Simulation summary

When Co3Ga2SnGe [C2/c, #15] (non-spin-polarized) is calculated with DFT-HSE06, the calculated energy band gap is 0.00 eV.